Calculated properties

Crystal  System  Method  Remark  Result
monolayer ZrS2 on a polar monolayer of CuGaP2Se6  √3×√3 on 1×1 cells, rotated by 30°, the polar layer strained to fit, the polar layer's dipole towards ZrS2, which lies on its side with the Cu  r2SCAN+rVV10  not checked against measurements  valence band offset (ZrS<sub>2</sub> VBM minus polar-layer VBM) -1.026 eV; valence band maximum of ZrS<sub>2</sub> relative to the vacuum level below the polar layer -7.052 eV; conduction band discontinuity, E<sub>c</sub>(ZrS<sub>2</sub>) − E<sub>c</sub>(polar layer) -0.712 eV; lowest conduction-band energy of ZrS<sub>2</sub> referred to the vacuum on the polar-layer side of the heterostructure -5.513 eV
4H-SiC  F interstitial next to vanadium at the Si position, polytype: 4H, site: Si (k), charge: +1, electron spin: 1/2, defect point group: ~C1  HSE06  -  total spin population on the C atoms -0.01 electrons; total spin population on the F atoms 0.02 electrons; total spin population on the Si atoms 0.04 electrons; total spin population on the V atoms 0.96 electrons